Simulation summary

r²SCAN predicts that tetragonal HfBe2 in I41/amd, No. 141 has a net magnetic moment μ of 0.00 μB/atom. r²SCAN gives EuMo2Al4 in I4/mmm a net magnetic moment μ of 0.94 μB/atom. r2SCAN+U predicts that Cs2CuFeO4 in I-4 has a net magnetic moment μ of 0.38 μB/atom. vdW-DF-cx gives hexagonal BaPb2I6 in P-62m, No. 189 a net magnetic moment μ of 0.00 μB/atom.